Simulation summary

NbS2 (space group Pa-3), at 8 GPa; rVV10 (remark: doubtful: it includes the strain energy of another functional's geometry); enthalpy relative to the trigonal prismatic 2H phase 343.6 meV per atom